Computed values

Calculations on Bi3AlGa2 (space group P-3m1) with PET-OMAD-S (machine-learned potential) yield a compression modulus of 47 GPa.